Simulation summary

diffusion of the interstitial O along the coincidence interface of Al-terminated θ-CuAl2(001) with N-terminated WC-type TaN(0001), near-coincidence 3:15 cell, rotated through 15°, TaN layer under 0.1% and -3.7% in-plane strain by RPBE (remark: the same calculation in r2SCAN missed its lab check; an idealized interface) → defect formation energy at the boundary minus that of the same defect in bulk CuAl<sub>2</sub> -0.77 eV